Ca₄PoTe₃ (space group Pm3̄m, no. 221)
functional: PBEsol
⟨ε∞⟩: 7.121
n∞ (orientational average): 2.668
linear birefringence (e-ray index minus o-ray index): 0.000